r2SCAN gives monoclinic Sr4IrBi [C2/c] a resistivity times mean free path along worst axis of 90.1 ×10⁻¹⁶ Ω m². r2SCAN predicts that rhombohedral Pd3Tl2S2 [R-3m] has a resistivity times mean free path along worst axis of 25.8 ×10⁻¹⁶ Ω m². r2SCAN gives PdPt4S8 [R-3m] a resistivity times mean free path along worst axis of 87.8 ×10⁻¹⁶ Ω m². r2SCAN gives Sr2Pd6SnP [R-3m] a resistivity times mean free path along worst axis of 32.3 ×10⁻¹⁶ Ω m².